Calculated properties

| compound | space group | functional | calculated minimum vertical band gap [eV] |
|---|---|---|---|
| KLiMgTe2 | P3m1 | WC | 1.729 |
| K2ThPbSeS3 | Pm | DD-r2SCANH+SOC | 3.345 |